Simulation summary

At the PBEsol+U level, La2CaTiO6 [R-3] (in the La2PbTiO6 lattice) shows a computed lowest direct bandgap of 3.428 eV.
At the GW (G0W0@HSE06) level, ScIn3GaN5 [R3m] shows a computed lowest direct bandgap of 1.407 eV.